DFT results

r²SCAN predicts that Hf2NiIr3Si4 (P-4m2) has a σ_abs/V for a small spherical nanoparticle in water at λ = 400–700 nm of 16 μm²/μm³ and a σ_abs/V for a small spherical nanoparticle in water at λ = 700–1350 nm of 5.7 μm²/μm³.

r²SCAN+U shifted to the HSE06 gap predicts that Br6 Ca1 Ce1 K1 (P-31c, trigonal) has an E_onset (direct absorption, α = 1/μm) of 6.24 eV, a theoretical absorption onset relative to the band gap of 1.41 eV, an E_onset (direct absorption, α = 10/μm) of 7.19 eV, an absorption coefficient at 589 nm from direct transitions of 0.00 per μm and a η_max of an ideal 0.5 μm thick solar cell (direct transitions only) of 0.0 %.

r²SCAN gives Ba6 Mg1 Zn5 (Cmmm, orthorhombic) a CIE L* of 81, an a* of -7, a b* (CIELAB color) of -3 and a chroma (C*ab) of 7.

r²SCAN gives Al1 Ca2 Ga3 (Cm, monoclinic) an Al-site Vzz of 0.73 ×10²¹ V/m², a ηQ(Al) of 0.78, an abs(CQ) for Al of 2.59 MHz and a frequency of the uppermost Al NQR line of 0.711 MHz.

r²SCAN gives In3 Si1 Y2 (Pmm2, orthorhombic) an avg. Bader vol. (Y) of 17.9 Å3, an avg. Bader vol. (In) of 27.9 Å3 and an avg. Bader vol. (Si) of 25.5 Å3.

r²SCAN gives Ca1 Ni4 Sn2 (I4/mcm, tetragonal) a real relative permittivity (n² − k²) at 633 nm of -1.5 and an imaginary relative permittivity (2nk) at 633 nm of 9.2.

r²SCAN+rVV10 gives In1 Na1 Te4 Zn2 (I-42m, tetragonal) an ab-plane effective electron mass of 0.15 m_0 and an electron effective mass along the c axis of 0.16 m_0.

r²SCAN gives B6 Ba7 Ir1 O18 (R-3, rhombohedral) an effective mass of holes in the a–b plane of 31 m_0 and a hole mass parallel to the c-axis of 37 m_0.